Compound & Space group & Functional & Result \\
\hline
Sn$_4$Bi$_2$Sb & #166 & r2SCAN+rVV10 & mean Bader atomic volume of tin 27.8 Å^3; mean Bader atomic volume of bismuth 33.8 Å^3; mean Bader atomic volume of antimony 32.5 Å^3 \\
Sc$_2$Cu$_3$ & #64 & r²SCAN & lightness in the CIE L*a*b* color space 78; a* (CIELAB colour) 5; colour coordinate b* 12; CIELAB chroma 13 \\
La5AuSi2 & I4/mcm & r²SCAN & cell volume per atom 29 Å^3/atom \\
C$_9$H$_{16}$O & #144 & r2SCAN+rVV10 & electron effective mass along c 1.4 m₀ \\